Calculated properties

When the bound H–vacancy pair, with the vacancy on the Hf site, in HfB2 (P6/mmm) (hydrogen with 1 B in its first coordination shell) is calculated with DFT (r2SCAN), the minimum H-B distance is 1.34 Å, the d(H–nearest occupied ideal B site) is 1.39 Å and the shortest H–V_Hf distance is 1.5 Å.